crystal & space group & method & result \\
\hline
MgBi2F8 & C2/m & r2SCAN+D3(BJ) & average distance d$_{avg}$ from Bi to the 4 nearest atoms 2.256 Å \\
Ga2Al2BiSb3 & C2 & r2SCAN & average distance d$_{avg}$ from Bi to the 4 nearest atoms 2.734 Å; average distance d$_{avg}$ from Sb to the 4 nearest atoms 2.672 Å \\